DFT results

## α-quartz germanium dioxide (space group P3₁21), K dopant on a Ge site
DD-RSH-CAM results
remark: this charge state isn't settled
nearest-neighbour K–O distance, charge state -2: 2.44 Å
K off-site displacement, q = -2: 1.23 Å
nearest-neighbour K–O distance, charge state -3: 2.50 Å
K off-site displacement, q = -3: 0.32 Å